DFT results

crystal, system, theory, remark, log10 of the reverse rate per second (at 125 °C), log10 of the reverse rate per second (at 400 °C)
"a Si dangling bond (backed by one Ge, one O and one Si) near the interface of HfO2/SiO2 on Si0.5Ge0.5(001) strained to Si", "0.4 Å into the Si0.5Ge0.5 from interface 4, the lower (001) face of Si0.5Ge0.5 against SiO2, total charge 0, reaction: among the atoms of Si• + HF, a step that breaks Hf-F and forms Si-F", LC-ωPBE + transition-state theory with a kT/h prefactor, one path at one site in one model; a more direct path may be much lower; the products have a lower arrangement; not checked against measurements, 0.0, 5.5
"C DB with three Si nearest neighbours near the interface of SiO2/4H-SiC, polar faces", "0.8 Å into the 4H-SiC from interface 2, the C face, (000-1), of 4H-SiC against SiO2, total charge +1, reaction: C-F → bare C + F in a nearby bond", HISS + transition-state theory with a kT/h prefactor, one path at one site in one model; a doubtful saddle; an unconfirmed saddle; not checked against measurements, 1.9, 6.6